Q: What does DD-RSH-CAM give for chromium in an interstitial position (Crᵢ) in trigonal yttrium oxyfluoride (remark: a lower state may be missing; a further charge may be stable; the carriers may be the host's own; a charge may not be stable; this method missed its lab check)?
A: The lowest thermodynamically stable charge state is -2 e.

Q: What does PBEsol on r2SCAN geometries give for an indium substitutional on palladium (In_Pd) in palladium silicide (Pd₂Si) (P6̄2m, No. 189) (the lowest of the inequivalent sites) (remark: not checked against measurements)?
A: The In impurity formation energy, referenced to bulk In and bulk Pd is 1.25 eV.

Q: What does ωB97M-V//ωB97X-D3(BJ) give for gaseous WOCl4(py) (name: tetrachlorooxo(pyridine)tungsten)?
A: The weight of W-centered 5d orbitals in the relaxed anion's excess-electron orbital is 68 %, the weight of Cl-centered 3p orbitals in the relaxed anion's excess-electron orbital is 28 % and the RMS orbital radius of the additional electron in the relaxed negative ion is 1.7 Å.

Task: estimate the optB88-vdW on rev-vdW-DF2 geometries result for an ordered monolayer of the phosphonic acid C10H6F17O3P (R-PO(OH)2 → RPO3* + H2, R = 1H,1H,2H,2H-perfluorodecyl) on bare Al(111) (2.9 molecules per nm², 1 per cell) (remark: not checked against measurements; a thicker slab binds a little more weakly).
Answer: energy change per molecule on reaction of the gas with the uncoated surface (negative if energy is released) -4.65 eV